Crystal  Symmetry  Method  Remark  Formation energy per atom [eV per atom]
cubic SnPb7Se8  Fm-3m  r2SCAN  -  -0.65
tetragonal AlCu2Ta  P4/mmm  r2SCAN  -  -0.13
trigonal CaH2Se2  P-3m1  LDA  doubtful: it includes the strain energy of another functional's geometry  -0.79
monoclinic TiTaSe4  P2/m  r2SCAN+D3(BJ)  -  -1.12
rhombohedral Al2Ga5P3Sb4  R3m  LAK  doubtful: it includes the strain energy of another functional's geometry  -0.33
NpCo2Ge2  I4/mmm  r2SCAN  -  -0.36
tetragonal PbCuAu2Te4  I-42m  PET-OMat-S (machine-learned potential)  -  -0.10
trigonal HgMnSSe  P3m1  PBEsol  not the ground state  -0.22
orthorhombic PdLi2Ba  Cmcm  GAM  doubtful: it includes the strain energy of another functional's geometry  -0.15
monoclinic Ga2IrSr2  C2/m  r2SCAN+D3(BJ)-ATM+SOC  doubtful: it includes the strain energy of another functional's geometry  -0.54
tetragonal AlCo5Si4  P4/mmm  PBEsol  -  -0.58
trigonal AlMoTiC  P-3m1  optB88-vdW  doubtful: it includes the strain energy of another functional's geometry  -0.52
FeSn2  Fmmm  r2SCAN  doubtful: it includes the strain energy of another functional's geometry  0.14
orthorhombic Ga2Rh2Sr  Fddd  optB88-vdW  doubtful: it includes the strain energy of another functional's geometry  -0.67
rhombohedral Zn3HgS2Te2  R3m  PBEsol  -  -0.42
rhombohedral PbIrFeMo  R3m  optB88-vdW  doubtful: it includes the strain energy of another functional's geometry  0.60
hexagonal CuCa  P63/mmc  PBEsol  -  -0.09
hexagonal Ti5BSn3  P63/mcm  SevenNet-0 (machine-learned potential)  -  -0.56
rhombohedral Cu2Au3  R-3m  r2SCAN+SOC  doubtful: it includes the strain energy of another functional's geometry  0.00
rhombohedral Sn2Mn3Se2  R-3m  SCAN  doubtful: it relaxed to a cell whose proportions differ from the given one's by over 8%  -0.27
monoclinic HgMg2S2Te  Cm  PBEsol  -  -0.82
rhombohedral PtRe3S4Te4  R3m  HSE06  doubtful: it includes the strain energy of another functional's geometry  -0.36
tetragonal PbIn2Ni5  I4/mmm  PBEsol  -  0.06
monoclinic C3H9Br2ITe  C2/c  AM05  doubtful: it includes the strain energy of another functional's geometry  -0.17